First-principles data

Ni_Ga substitutional defect at a 90° Shockley partial with Ga core in GaAs [F-43m, no. 216] (Burgers vector 1/6⟨112⟩, line along ⟨110⟩, glide plane (111), core structure: glide set, with the double-period reconstruction, one defect per 16.0 Å of line) was studied in HSE06 on r²SCAN geometries (remark: the same calculation in r2SCAN missed its lab check in Si), where its defect–dislocation binding energy at E<sub>F</sub> = E<sub>V</sub> + 0.45 eV, positive for attraction equals 1.08 eV and its defect–dislocation binding energy at E<sub>F</sub> = E<sub>V</sub> + 1.19 eV, positive for attraction equals 0.06 eV.
Within HSE06 on r²SCAN geometries, Nb on Si's site at the Si core of the 90° Shockley partial in SiC [F-43m] (Burgers vector 1/6⟨112⟩, line along ⟨110⟩, glide plane (111), core structure: glide set, with the double-period reconstruction, one defect per 12.3 Å of line) (remark: the same calculation in r2SCAN missed its lab check in Si) is found to have a defect–dislocation binding energy at E<sub>F</sub> = E<sub>V</sub> + 0.64 eV, positive for attraction of 0.91 eV and a defect–dislocation binding energy at E<sub>F</sub> = E<sub>V</sub> + 2.23 eV, positive for attraction of 1.46 eV.
Interstitial S at the perfect screw dislocation in Si [Fd-3m] (Burgers vector 1/2⟨110⟩, line along ⟨110⟩, core structure: glide set, reconstructed with a double period, one defect per 15.4 Å of line) was studied in HSE06 on r²SCAN geometries (remark: the same calculation in r2SCAN missed its lab check), where its defect–dislocation binding energy for q = 0, positive for attraction equals 2.91 eV.
Within r2SCAN, Si_B substitutional defect at a 30° Shockley partial with As core in BAs [F-43m, no. 216] (Burgers vector 1/6⟨112⟩, line along ⟨110⟩, glide plane (111), core structure: glide set, with its core atoms paired along the line, one defect per 13.5 Å of line) (remark: this method missed its lab check in Si; includes the potential of a charged line, which depends on the cell) is found to have a defect–dislocation binding energy for q = +1, positive for attraction of 0.38 eV.
Within HSE06 on r²SCAN geometries, Fe_In substitutional defect at a 90° Shockley partial with P core in InP [F-43m, no. 216] (Burgers vector 1/6⟨112⟩, line along ⟨110⟩, glide plane (111), core structure: glide set, with the double-period reconstruction, one defect per 16.7 Å of line) (remark: the same calculation in r2SCAN missed its lab check in Si; includes the potential of a charged line, which depends on the cell) is found to have a defect–dislocation binding energy for q = -1, positive for attraction of 0.56 eV.
Nickel replacing tantalum at the 71-degree mixed (1/2)⟨111⟩ dislocation in Ta [Im-3m, no. 229] (slip vector 1/2⟨111⟩ on (110), line sense along ⟨111⟩, one defect per 8.5 Å of dislocation length) was studied in RPBE on PBEsol geometries (remark: the same calculation in r2SCAN missed its lab check), where its E<sub>b</sub> to the dislocation, positive if attractive equals 0.92 eV.
Within dielectric-dependent r²SCAN hybrid on r²SCAN geometries, Be_Al substitutional defect at a 30° Shockley partial with As core in AlAs [F-43m, no. 216] (Burgers vector 1/6⟨112⟩, line along ⟨110⟩, glide plane (111), core structure: glide set, with its core atoms paired along the line, one defect per 16.1 Å of line) (remark: the same calculation in r2SCAN missed its lab check in Si; includes the potential of a charged line, which depends on the cell) is found to have a defect–dislocation binding energy for q = -1, positive for attraction of 0.32 eV.